Calculated properties

We ran RPBE on phosphorus at the Σ7 (321)[-111] symmetric tilt grain boundary in fcc copper (solute coverage of one atom per 0.96 nm²) (remark: the same calculation in r2SCAN missed its lab check) and found that its segregation energy from a substitutional site in bulk Cu (negative if bound) (most stable site) is -0.79 eV.